Computed values

r2SCAN run on Ir₅La₂B₄ in Fmmm, Ru incorporated on the Ir sublattice (Ru(Ir)) (site 2 of 3), 1 of 15 replaced finished: substitutional energy = 0.01 eV
r2SCAN run on AlZnZr₂ in Amm2, (010) face, film 10.1 angstroms in thickness finished: electronic density of states near the Fermi level (within about 0.2 eV) = 1.025 states/eV per atom
r2SCAN run on Mn₂₃C₆ in Fm3̄m (remark: doubtful) finished: electronic density of states near the Fermi level (within about 0.4 eV) = 0.751 states/eV per atom, spin polarization P close to the Fermi level = -3.40 %, max. atomic spin moment ms = 3.126 Bohr magnetons
PBEsol run on rutile germanium dioxide in P4₂/mnm, Co incorporated on the Ge sublattice (Co(Ge)), 1 of 8 replaced finished: substitutional energy = 2.72 eV
PBEsol run on FeCoNi, (001) film, about 11 Å thick (on the ordered crystal's own axes), with Al for the outermost Fe finished: workfunction = 4.32 eV
LDA run on HfSi₂O₆ in C2/c, neutral antisite Si on the Hf sublattice (Si(Hf)), 36-atom cell, μi = μi(pure element) (remark: doubtful: it includes the strain energy of another functional's geometry) finished: energy of formation = 4.60 eV
LDA+SOC run on NbMoSe2Te2 in Cm finished: electronic density of states near the Fermi level (within about 0.2 eV) = 0.689 states/eV per atom
HSE06 run on Zn₄Th in I4/mmm, (100) face, film 8.4 angstroms in thickness (remark: doubtful: it includes the strain energy of another functional's geometry) finished: surface energy per unit area = 1.40 J m-2